suspended 6-cation-layer-thick TiO₂ membrane cut parallel to the (101) plane of anatase (I41/amd), p(2×1), clean surfaces, 1 substitutional Ta at Ti sites with 1 N at O sites per 39 Å² cell, dopants in the surface cation layer by LDA on r2SCAN+rVV10 geometries (remark: not checked against measurements) → solution energy (taking up monoclinic TaON and giving off rutile TiO2) 0.280 eV per Ta, change in the vacuum level difference across the slab relative to the undoped slab (surface closer to the dopants minus surface farther away) -0.07 eV